Computed values

hexagonal Pr-Zn-Sn compound PrZnSn [P63/mmc] | DFT-r2SCAN | ratio of the second-largest to the largest principal plasma energy 1 | solar-weighted absorptance of a planar surface 48 % | visible light transmittance of a film 10 nm thick 25 % | localized surface plasmon resonance quality factor −ε_1/ε_2 at 250 nm 0.616 | spectral reflectance at 250 nm 55 % | polarised reflectance contrast ΔR at 250 nm 22 points
tetragonal Ni8Ge (nickel germanide) [I4/mmm] | r2SCAN+rVV10 | ratio of the second-largest to the largest principal plasma energy 0.96 | solar-weighted absorptance of a planar surface 30 % | visible light transmittance of a film 10 nm thick 22 % | localized surface plasmon resonance quality factor −ε_1/ε_2 at 633 nm 0.57 | spectral reflectance at 633 nm 67 % | polarised reflectance contrast ΔR at 633 nm 2 points
cubic Nb-Rh-Pd compound Nb6RhPd [Pm-3] | DFT-r2SCAN | ratio of the second-largest to the largest principal plasma energy 1 | solar-weighted absorptance of a planar surface 31 % | visible light transmittance of a film 10 nm thick 11 % | localized surface plasmon resonance quality factor −ε_1/ε_2 at 633 nm 0.19 | spectral reflectance at 633 nm 66 % | polarised reflectance contrast ΔR at 633 nm 0 points
Pm4HgS2 [Cmcm] | r2SCAN+rVV10 | ratio of the second-largest to the largest principal plasma energy 0.84 | solar-weighted absorptance of a planar surface 51 % | visible light transmittance of a film 10 nm thick 38 % | localized surface plasmon resonance quality factor −ε_1/ε_2 at 633 nm 0.00 | spectral reflectance at 633 nm 47 % | polarised reflectance contrast ΔR at 633 nm 6 points
tetragonal BaY2O2 (barium yttrium oxide) [I4/mmm] | r2SCAN+rVV10 | ratio of the second-largest to the largest principal plasma energy 1 | solar-weighted absorptance of a planar surface 59 % | visible light transmittance of a film 10 nm thick 66 % | localized surface plasmon resonance quality factor −ε_1/ε_2 at 1550 nm 0.12 | spectral reflectance at 1550 nm 59 % | polarised reflectance contrast ΔR at 1550 nm 15 points
Pd6Se [Pnma] | DFT-r2SCAN | ratio of the second-largest to the largest principal plasma energy 0.99 | solar-weighted absorptance of a planar surface 40 % | visible light transmittance of a film 10 nm thick 22 % | localized surface plasmon resonance quality factor −ε_1/ε_2 at 633 nm 0.10 | spectral reflectance at 633 nm 57 % | polarised reflectance contrast ΔR at 633 nm 3 points
tetragonal Ti4TaC4 (titanium tantalum carbide) [I4/m] | DFT-r2SCAN | ratio of the second-largest to the largest principal plasma energy 1 | solar-weighted absorptance of a planar surface 48 % | visible light transmittance of a film 10 nm thick 26 % | localized surface plasmon resonance quality factor −ε_1/ε_2 at 633 nm 0.00 | spectral reflectance at 633 nm 54 % | polarised reflectance contrast ΔR at 633 nm 7 points
orthorhombic Y-Zr-Ir compound YZr3Ir2 [Pmc21] | DFT-r2SCAN | ratio of the second-largest to the largest principal plasma energy 0.81 | solar-weighted absorptance of a planar surface 49 % | visible light transmittance of a film 10 nm thick 26 % | localized surface plasmon resonance quality factor −ε_1/ε_2 at 633 nm 0.00 | spectral reflectance at 633 nm 49 % | polarised reflectance contrast ΔR at 633 nm 5 points